DFT results

monolayer of PtS2 atop a polar Al2Te3 monolayer isostructural with α-In2Se3, 2×2 on √3×√3 cells, rotated by 30°, the polar layer strained to fit, the polar layer's dipole away from PtS2, which lies on its sixfold side by r2SCAN+rVV10 (remark: not checked against measurements) => conduction band offset of PtS2 relative to the polar layer 0.245 eV, vacuum-aligned CBM of PtS2 (vacuum reference below the polar layer) -3.043 eV